First-principles data

Compound & Space group & System & Functional & Remark & Result \\
\hline
monoclinic HfO₂ & - & Zr(Hf)–Cuᵢ pair, charge +2, spin 1/2, about C1 symmetry, nucleus: O with 1 Cu at 1.91 Å, 2 Hf at 2.15 to 2.18 Å and 1 Zr at 2.23 Å, 1.91 Å from the atom with the most spin & PBEsol on HSE06 geometries & the sign means little, as η is near 1 & quadrupolar coupling constant χ of oxygen-17 -3.66 MHz \\
HfO₂ (monoclinic, (010) orientation) between TiN(001) electrode layers & - & O atom (bonded to 4 Hf at 2.09 to 2.48 Å; 2.5 Å from the defect's centre; 4.2 Å into the monoclinic HfO2(010) from the electrode's outer plane) at an O vacancy (4.4 Å into the monoclinic HfO2(010) from the electrode's outer plane) in a stack & LAK ΔSCF on r2SCAN geometries & atoms' shifts narrowly missed their lab check; one small model of the interface; the stack has a lower, rebuilt form; the shift's zero is unsure by a few tenths of an eV & O 1s core-level shift relative to the mean binding energy 3 to 5.5 Å from the metal in defect-free monoclinic HfO₂(010) 0.27 eV \\
outward diffusion of N at the ferromagnetic Ni(111) surface & - & 2.1 N atoms/nm², from its most stable site up to 2.15 Å deep to that on the surface & BEEF-vdW on rescaled rev-vdW-DF2 geometries & the same calculation in rev-vdW-DF2 missed its lab check & effective barrier for the overall process, ZPE not included 0.46 eV \\
wet-chemical oxidation of the Ge-Ge bond in the germanium model cluster Ge(OH)₃-GeH₃ by aqueous H₂O₂ containing HF & - & nonconcerted oxidation, 3 additional explicit H₂O, 1 M preformed etchant complex & ωB97M-V/SMD//B3LYP-D4 & this method missed its lab check & Eel(reactant complex) − Eel(separated reactants) -41.7 kJ/mol; electronic energy of the first transition state relative to the separated reactants (Ge-O forms, Ge-Ge breaks and 2 H transfers) 27.8 kJ/mol; electronic energy of the intermediate relative to the separated reactants (with the bond broken and nothing in its place) -7.7 kJ/mol; electronic energy of the second transition state relative to the separated reactants (Ge-O forms, O-O breaks and 3 H transfers) 73.4 kJ/mol; relative electronic energy of the product complex (separated reactants set to zero) -415.4 kJ/mol \\
C & Fd-3m & interstitial Na, charge -1, no free-carrier scattering, 1e20 defects/cm³ & HSE06 (partly with r2SCAN force constants) + T-matrix and Boltzmann transport & the same calculation in r2SCAN missed its lab check on dopants that give free carriers; from a small supercell, whose images affect the defect strongly & kL (T = 300 K, boundary scattering length 20 nm) 56.7 W m⁻¹ K⁻¹; kL (T = 300 K, boundary scattering length 100 nm) 130 W m⁻¹ K⁻¹; kL (T = 300 K, boundary scattering length 1000 nm) 232 W m⁻¹ K⁻¹ \\
rupture of the Si–O bond of Si(NH₂)₂(OH)-OSiH₃ (a model cluster for silicon oxynitride) by a water molecule with the aid of NH₃ in aqueous solution & - & with 3 extra explicit solvent waters and 1 molar etchant, a second alternative (associative) to the lowest-lying pathway found & LC-ωPBE-D3(BJ)/SMD//B3LYP-D4 & this method missed its lab check & Gibbs energy of activation at 25 °C taken as the largest increase from the reactants or any preceding minimum 83.8 kJ/mol \\
S_O substitutional defect near the interface of amorphous HfO₂ on 1L MoS₂ & - & 1.4 Å into the amorphous HfO2 from interface 2, at a site bonded to 3 Hf, Fermi level at the VBM of monolayer MoS2, against orthorhombic S8 and O2 molecules & HISS & one site in one model; includes a wider rearrangement of the stack; not converged with the cell's size; an unsure charge correction; not checked against measurements & E_f (q = +6) -3.25 eV; E_f (q = +5) -2.81 eV \\
reaction RhCl(CO)2* → RhCl(CO)* + CO* on Si-terminated MnP-type RhSi(011) (axes b < a < c) precovered with 7.6 Cl per nm² & - & A = 1.58 nm² & RPBE//rev-vdW-DF2 & the layer rearranges into a higher form than its reference, and a lower one may exist; an adsorbed state may be short-lived; the reactant is unbound in this method, so this means little & energy barrier for the surface reaction from the adsorbed initial state 0.38 eV \\
a 2-atom Nb cluster on bare NiSi(010), in the setting Pnma, whose b is the shortest axis & - & lowest form found, including any reaction with the surface & RPBE & the same calculation in r2SCAN+rVV10 missed its lab check; may include a change of the surface itself; it reacts with the surface, and a lower structure may well be missing; the thin slab distorts; the surface is metastable, as it has a lower form & −E_form per atom of the adsorbed cluster, relative to isolated adatoms (positive = stable) -0.01 eV \\
BHBr₂ + H₂ → BH₂Br + HBr (gas-phase protonolysis) & - & - & PW6B95-D3(BJ)//ωB97X-D3(BJ) & - & ΔHr(T = 298 K) 67.9 kJ/mol \\
heavily doped GaSb (F-43m) with 3.12% substitution of Ga by Sc ([Sc] = 5.5×10²⁰ cm⁻³) & - & ordered neutral dopants, undoped-host lattice (r2SCAN+rVV10), site sym. -43m & r²SCAN & not checked against measurements & average bond length around Sc 2.790 angstrom; distance of Sc from the ideal lattice position 0.00 angstrom; average bond length of the replaced host atom before doping 2.643 angstrom \\
the reaction MoH2Cp2* → MoH2(Cp)* + (Cp)* on Mo/N-terminated β-Mo2N(001) & - & - & r2SCAN+rVV10//rev-vdW-DF2 & the same calculation in rev-vdW-DF2 missed its lab check; an adsorbate's ring lies on the surface, and has nearly left its metal; it probably has a faster way to split & energy barrier for the surface reaction from the adsorbed initial state 0.13 eV \\
amorphous In-Ga oxide (In:Ga = 3:1) & - & O atom (bonded to 2 In and 1 Ga; to 3 In and 1 Ga without the defect; 2.76 Å from the defect) at an O vacancy (charge +2; the missing O was bonded to 2 In and 1 Ga; nearest metals Ga at 2.0 Å, In at 2.5 Å, In at 3.0 Å, In at 3.2 Å and Ga at 3.4 Å) & r²SCAN & such values missed their lab check; a learned potential made the glass; includes a lasting rearrangement of the glass; the sign means little, as η is near 1 & nuclear quadrupole coupling constant C_Q of ¹⁷O 5.07 MHz; electric field gradient asymmetry parameter 0.97 \\
amorphous solid Ru₄₈Mo₁₂N₄₀ & - & melt-and-quench structure, atoms held fixed & PBEsol + Kubo-Greenwood & the same calculation in r2SCAN missed its lab check on glasses; some light atoms bonded to each other; not fully relaxed; a learned potential made the glass & electrical resistivity in the T → 0 limit 182 μΩ cm \\
wurtzite AlN & - & Ru(Al) defect, charge -2, spin 3/2, about C3v symmetry, nucleus: N with 4 Al at 1.88 to 1.90 Å, 3.35 Å from the atom with the most spin & r2SCAN on HSE06 geometries & in a test radical the isotropic part was over 25% off the all-electron value & ¹⁴N isotropic hyperfine coupling constant 1.50 MHz; axial part b of the ¹⁴N hyperfine interaction (A∥ = a_iso + 2b) 0.28 MHz \\
α-cristobalite SiO₂ (101) with a trimethylsiloxy grafting density of 2.4 nm⁻² and a surface OH density of 2.4 nm⁻² & - & C atom (in a molecule with no bond to the surface; bonded to 3 H and N; one of 2 alike) of intact adsorbed 1,3-dimethylimidazol-2-ylidene, coverage = 0.61/nm2 & HSE06 ΔSCF on r2SCAN+rVV10 geometries & its lab check passed, but had no case like this; one of several forms of this termination & binding energy Eb of the carbon 1s level with respect to the vacuum level of the surface without adsorbates (calibrated to one measured line) 291.21 eV \\
rutile GeO2 & P42/mnm & N on O's site next to a vacancy of O, charge 0, spin 1/2, about C2v symmetry, nucleus: Ge with 1 N at 1.80 Å and 4 O at 1.82 to 1.93 Å, 3.65 Å from the atom with the most spin, mean of 2 alike & DD-PBE0 on HSE06 geometries & this charge is never the stable one; the isotropic part lacks core polarization & isotropic hyperfine coupling A_iso of the ⁷³Ge nucleus -65.1 MHz; ⁷³Ge anisotropic hf coupling A_aniso (A∥ = A_iso + 2A_aniso) -3.97 MHz \\
ZnTe & F-43m & Be on Zn's site, with the pure elements as reservoirs & HSE06 & not checked against measurements & formation energy for EF in the middle of the band gap 0.28 eV; stable charge state q at midgap EF 0.00 e; charge-state 0 formation energy (EF at the VB maximum) 0.28 eV \\
beta-Ga2O3 & C2/m & Li on Ga's site next to Si on Ga's site, in its lowest form at each charge & DD-r2SCAN & the supercell may bias an open shell's anisotropy; not checked against measurements & lowest eigenvalue of the elastic dipole tensor in charge state 0 (positive for lattice expansion) -6.7 eV; median of the three elastic dipole tensor eigenvalues for the defect with charge 0 (positive when the crystal tends to expand) -3.8 eV; highest principal component of the elastic dipole tensor, P_max (charge state 0, positive for expansion of the host) -0.9 eV \\
ordered Ga₀.₇₅Al₀.₂₅P & #215 & Rh(Ga) defect, alloy with ordered site occupancies & r2SCAN with HSE06 band edges & a lower state may be missing; such peaks were too low in GaN & peak emission energy Eem for electron capture at charge +1 (if radiative) 1.38 eV \\
N₂ adsorbed on the clean Ta(110) surface & - & molecular adsorption, coverage 0.81 nm⁻² & r2SCAN+rVV10 & - & min. d(N–Ta), adsorbate N to surface Ta 2.05 angstrom; maximum adsorption-induced N–N bond length change 0.251 angstrom \\
Hf_In near the a-HfO₂/a-In₂O₃ interface & - & 1.2 Å into the amorphous In2O3 from interface 1, at a site bonded to 5 O, Fermi level at the VBM of amorphous In2O3, against hcp Hf and tetragonal In & HISS & one site in one model; a hybrid's energy for a metal is a doubtful reference; not checked against measurements & E_f (q = +1) -8.74 eV \\
exchange reaction WO₂Cl₂(g) + AlH(CH₃)₂(g) → WH(O)₂Cl(g) + Al(CH₃)₂Cl(g) & - & - & ωB97M-V//ωB97X-D3(BJ) & not checked against measurements & enthalpy change at 298 K from the separated reactants to the singlet activated complex of step 2 of 2 -79.3 kJ/mol \\
gas-phase protolysis TiHCpCl2 + H2 → TiH2CpCl + HCl & - & - & transition-state theory with Eckart tunneling on ωB97M-V//ωB97X-D3(BJ) & this method missed its lab check on rates & log₁₀[k∞(100 °C)/(cm³ molec⁻¹ s⁻¹)] -34.5; log₁₀[k∞(200 °C)/(cm³ molec⁻¹ s⁻¹)] -29.6; log₁₀[k∞(300 °C)/(cm³ molec⁻¹ s⁻¹)] -26.4; log₁₀[k∞(400 °C)/(cm³ molec⁻¹ s⁻¹)] -24.2 \\
a shorted capacitor of polar (Pca21) ZrO2 (001) between Ti-ended TiN(111) electrodes & - & 8 cation planes thick, rock-salt TiN strained to fit the film, abrupt single-domain model, polarization counted from cubic fluorite, with 1/2 O removed and 1/2 F added for each outermost cation at its top interface, polarized toward the top interface & PBEsol on r2SCAN+rVV10 geometries & not checked against measurements; includes any change in the interface's reconstruction & energy change from the stoichiometric interface (relative to O2 and F2 at 0 K, uncorrected) 0.57 eV per O replaced \\
ferroelectric LiO₃Ta & #161 & Ni(Li) defect & HSE06 & a charge may not be stable; this method missed its lab check on levels & ZPL energy for electron capture by the +2 charge state 4.20 eV; E_rel (e⁻ capture at q = +2) 1.42 eV; average phonon energy ⟨ħω⟩ for electron trapping at a defect of charge +2 71 meV; lower bound on the electron–phonon coupling strength (Huang–Rhys S) for electron capture at defect charge +2 19.9; classical NMP barrier (e⁻ capture, initial charge state +2) 1.35 eV; peak emission energy Eem for electron capture at charge +2 (if radiative) 2.77 eV \\
NbSi₂ & #180 & migration of the H interstitial, parallel to [001] (direction of maximum diffusivity), quantum tunneling not included & PBEsol + harmonic transition-state theory on rescaled r2SCAN geometries and vibrations & not checked against measurements & log10 of the diffusion coefficient in m²/s at 100 °C -12.8; log10 of the diffusion coefficient in m²/s at 400 °C -9.7; log10 of the diffusion coefficient in m²/s at 800 °C -8.2; diffusion Ea (local Arrhenius slope, 400 °C) 0.53 eV; log₁₀ of the diffusivity prefactor in m²/s at 400 °C -5.7 \\
interstitial H near the interface of SiO₂ on the polar faces of Al₀.₂₅Ga₀.₇₅N & - & 2.4 Å into the amorphous SiO2 from interface 1, the metal face, (0001), of Al0.25Ga0.75N against SiO2, bonded to 1 O at charge +1, bonded to 1 Al + 1 Si at charge -1, Fermi level at the VBM of Al0.25Ga0.75N, against H2 molecules & HSE06 & one site in one model; the H stays a proton, with its electrons on the stack's own atoms; not checked against measurements & E_f (q = 0) 1.20 eV \\
a-InGaZnO (In:Ga:Zn = 1:3:6) & - & O atom (bonded to 1 In, 1 Ga and 1 Zn; 3.90 Å from the defect) at interstitial H (charge +1; as a hydroxyl; nearest metals Zn at 2.2 Å, Zn at 2.4 Å, Ga at 2.4 Å, In at 2.7 Å and Zn at 2.8 Å) & r²SCAN & such values missed their lab check; a learned potential made the glass & nuclear quadrupole coupling constant C_Q of ¹⁷O -4.33 MHz; electric field gradient asymmetry parameter 0.47 \\
Ge self-diffusion along the Σ9 (221)[1-10] symmetric tilt grain boundary in diamond-cubic Ge & - & q = 0 & HSE06 & not checked against measurements & Q ∥ [11̄0] (incl. any defect formation) 3.31 eV; Q ∥ [114̄] (incl. any defect formation) 3.78 eV; minimum activation energy over directions, referenced to bulk diffusion -0.35 eV \\
Zr/Ir(100), single adatom at a close-packed step & - & - & GGA-PBEsol & - & relative energy of the lower-edge step site (terrace = 0) -0.457 eV \\
tetragonal ZrO₂ (P42/nmc) & - & epitaxially strained to the (101) plane of the polar phase at +2% biaxial strain, in its own lowest-energy orientation & HSE06 on r2SCAN+rVV10 geometries & the same calculation in r2SCAN+rVV10 missed its lab check & energy referenced to the polar Pca21 film 20.5 meV per formula unit \\